Computed values

Compound & Space group & Method & Result \\
\hline
NaAuSb & Pnma, orthorhombic & PBE0 & magnetization M 0.0 μB/atom \\
Y$_{2}$Re$_{3}$Ru & Cmcm, orthorhombic & r²SCAN & density ρ 12.63 g/cm³; cohesive energy per atom 6.43 eV per atom; N(E$_{F}$) 0.826 per eV per atom \\